First-principles data

compound & symmetry & case & theory & result \\
\hline
Ag8SF6 & R-3 & - & PET-MAD-S 1.6 (machine-learned potential) & elastic constant C11 68.77 GPa; elastic constant C12 67.22 GPa; elastic constant C13 66.93 GPa; elastic constant C33 80.47 GPa; elastic constant C44 -4.66 GPa \\
Zr2CuAl & Pmmm & - & GGA-PBEsol & bulk modulus 116 GPa \\
BGa$_3$P$_4$ & R3m, rhombohedral & uniaxially strained by +1% along [0001] & r²SCAN & energy relative to the unstrained cell 1.191 meV/atom; uniaxial stress, positive in tension 2.106 GPa \\
CaMg$_2$O$_6$W & R3, rhombohedral & - & WC & energy of formation -2.66 eV per atom \\